Calculated properties

Sr$_2$AuP [No. 166]
functional: PBEsol
volume: 30 Å^3/atom

Al2B3N5 [I-4m2], +1% biaxial strain in the (100) plane
functional: r2SCAN
calculated bandgap energy: 3.1 eV

SnSi5 [I-4m2]
functional: PET-OMAD-S (machine-learned potential)
formation energy: 0.1 eV atom⁻¹

Nb2W2VC5 [P3m1]
functional: r2SCAN
density ρ: 10.37 g/cc
mean NN distance: 2.183 Å
lattice parameter a: 2.956 Å
lattice parameter c: 14.06 Å
avg. NN distance at the V site (6 neighbors): 2.150 Å

CsKNaSb [No. 164], -3% uniaxial deformation along [11$\bar{2}$0]
functional: PET-OMat-S (machine-learned potential)
lowest zone-center optical phonon frequency (negative if imaginary): 29.69 cm^-1

Ba$_3$Mg$_3$AsN$_2$H$_3$ [No. 146]
functional: MACE-MPA-0 (machine-learned potential)
G$_{VRH}$: 22.41 GPa
modulus of elasticity (Hill average): 57.34 GPa
elastic stiffness c11: 82.83 GPa
elastic stiffness c12: 41.20 GPa
elastic stiffness c13: 27.96 GPa
elastic stiffness c33: 49.29 GPa

Ca$_2$VAsO$_7$ [No. 8], -0.5% uniaxial deformation along [100]
functional: PBEsol
static dielectric constant: 9

VSe$_2$ [No. 160]
functional: PBEsol+SOC
net spin moment: 0.3 μB per atom

CaAcGaO$_4$ [No. 107], at the lattice parameters of SrAcGaO$_4$
functional: HISS+SOC
calculated bandgap energy: 5.6 eV

EuNi$_3$ [No. 166]
functional: PBEsol
net spin moment: 1.6 μB per atom

In2TeSSe [Cc]
functional: PBEsol
static dielectric constant: 9

Ra$_2$AuInO$_4$ [No. 123], (110) biaxial strain, ε = -0.75%
functional: HSE06
volume: 19 Å^3/atom

Nb$_3$V$_3$Al$_2$ [No. 107]
functional: TM
remark: doubtful: the cell isn't fully relaxed
electronic DOS in a window of about ±0.4 eV centered on the Fermi energy: 0.808 states/eV per atom
ΔH$_{mix}$ relative to V$_3$Al (P4/mmm) and Nb$_3$Al (P4/mmm): 44.88 meV/atom

CuBC$_4$N$_4$ [No. 215], -3% uniaxial deformation along [001]
functional: GW (G₀W₀@LDA)
calculated minimum direct band gap: 5.321 eV

Li2GaF5 [P4/mmm]
functional: HSE06
volume: 14 Å^3/atom

Pt2CuAl [Fm-3m]
functional: PBEsol
volume: 14 Å^3/atom